Computed values

Compound & Case & Theory & Remark & Electron work function [eV] \\
\hline
WNbS2Se2 & nanosheet & DFT (PBEsol) & - & 5.68 \\
NbS2 & nanosheet & DFT (PBE) & - & 6.22 \\
HfZrBi2Br2 & nanosheet, +1% biaxial strain in its plane & DFT (LDA) & - & 4.48 \\
WPI & nanosheet, -1.5% biaxial strain in its plane & DFT (PBE) & doubtful & 3.04 \\